DFT results

According to r²SCAN, ZrGa (I41/amd) has an average self-force constant of Zr of 143 N/m and an average self-force constant of Ga of 143 N/m. At the r2SCAN+rVV10 level, Hg3BeTe4 (I-42m, No. 121) shows an average self-force constant of Hg of 64 N/m, an average self-force constant of Be of 89 N/m and an average self-force constant of Te of 113 N/m. At the r²SCAN level, Sr2LuNbO6 double perovskite shows an average self-force constant of Sr of 106 N/m, an average self-force constant of Lu of 265 N/m, an average self-force constant of Nb of 444 N/m and an average self-force constant of O of 173 N/m. At the r2SCAN+U level, ScZrV2O6 (P1, No. 1) shows an average self-force constant of Sc of 237 N/m, an average self-force constant of Zr of 318 N/m, an average self-force constant of V of 264 N/m and an average self-force constant of O of 193 N/m. At the r²SCAN level, TaRu3 (I4/mmm, No. 139) shows an average self-force constant of Ta of 160 N/m and an average self-force constant of Ru of 167 N/m. According to r²SCAN, Ca6PtO8 (Fm-3m, No. 225) has an average self-force constant of Ca of 151 N/m, an average self-force constant of Pt of 538 N/m and an average self-force constant of O of 154 N/m. At the r²SCAN level, CuRu3O12 (R3c, No. 161) shows an average self-force constant of Cu of 111 N/m, an average self-force constant of Ru of 1020 N/m and an average self-force constant of O of 258 N/m. According to r²SCAN, Pd5Cu5B2 (F-43m, No. 216) has an average self-force constant of Pd of 152 N/m, an average self-force constant of Cu of 104 N/m and an average self-force constant of B of 116 N/m. At the r2SCAN+rVV10 level, Ba2OS (Pmn21, No. 31) shows an average self-force constant of Ba of 85 N/m, an average self-force constant of O of 56 N/m and an average self-force constant of S of 73 N/m. According to r²SCAN, LaPS (Pnma, No. 62) has an average self-force constant of La of 138 N/m, an average self-force constant of P of 96 N/m and an average self-force constant of S of 103 N/m. At the r2SCAN+rVV10 level, CsCuS (Cmcm) shows an average self-force constant of Cs of 25 N/m, an average self-force constant of Cu of 130 N/m and an average self-force constant of S of 122 N/m. At the r²SCAN level, MgMn5Se6 (C2/m, No. 12) shows an average self-force constant of Mg of 61 N/m, an average self-force constant of Mn of 55 N/m and an average self-force constant of Se of 85 N/m. According to r2SCAN+U, MnHfO3 (R-3, No. 148) has an average self-force constant of Mn of 119 N/m, an average self-force constant of Hf of 399 N/m and an average self-force constant of O of 192 N/m. According to r²SCAN, Nd3CuSiS7 (P63, No. 173) has an average self-force constant of Nd of 121 N/m, an average self-force constant of Cu of 101 N/m, an average self-force constant of Si of 308 N/m and an average self-force constant of S of 136 N/m. According to r²SCAN, L21 DyAg2In has an average self-force constant of Dy of 110 N/m, an average self-force constant of Ag of 54 N/m and an average self-force constant of In of 75 N/m. According to r²SCAN, NaSr3Gd(PO4)3F (P-3, No. 147) has an average self-force constant of Na of 43 N/m, an average self-force constant of Sr of 124 N/m, an average self-force constant of Gd of 211 N/m, an average self-force constant of P of 1027 N/m, an average self-force constant of O of 325 N/m and an average self-force constant of F of 76 N/m.